PBE+D3(BJ) predicts that NiTiCl6 (R3) (remark: doubtful) has a mh* (harmonic average over directions) of 3.673 mₑ.